Simulation summary

compound	case	theory	remark	result
amorphous Ga-Zn oxide (Ga:Zn = 1:2)	O atom (neighbours Ga at 1.93 Å (which has 4 O), Zn at 1.95 Å (4 O), Zn at 2.00 Å (4 O), Zn at 2.11 Å (5 O); 1.43 Å from the defect) at an O vacancy (charge +2; the missing O was bonded to 1 Ga and 3 Zn; nearest metals Ga at 1.8 Å, Zn at 2.2 Å, Zn at 2.3 Å, Zn at 2.3 Å and Zn at 3.1 Å), 1 eV broadening, energy scale calibrated to ZnO's measured peak	r²SCAN with half a core hole	not checked against measurements; a learned potential made the glass	maximum cross-section σ_max of the 1st of 3 O K-edge absorption peaks 1.26 Mb; absolute height of the 2nd of 3 peaks in the oxygen K-edge absorption spectrum 1.18 Mb; oxygen K-edge X-ray absorption cross section at peak 3 of 3 0.58 Mb
amorphous InGaZnO4 of low density (5.24 g/cm³)	mean spectrum of 64 random O atoms, defect-free, 1 eV broadening, energy scale calibrated to ZnO's measured peak	LAK with a full core hole on r²SCAN geometries	not checked against measurements; a learned potential made the glass	O K-edge peak absorption cross section (single peak) 0.92 Mb
gallium zinc oxide (amorphous, 1 Ga per 1 Zn)	O atom (of a hydroxyl; neighbours Zn at 2.04 Å (which has 4 O), Zn at 2.08 Å (4 O), Zn at 2.15 Å (4 O); H at 0.983 Å; 0.98 Å from the defect) at interstitial H (charge +1; as a hydroxyl; nearest metals Zn at 2.4 Å, Zn at 2.5 Å, Zn at 2.5 Å, Ga at 3.0 Å and Zn at 3.0 Å), broadened by 1 eV, energy scale aligned to the experimental peak of ZnO	r²SCAN with half a core hole	not checked against measurements; a learned potential made the glass	O K-edge peak absorption cross section (single peak) 1.63 Mb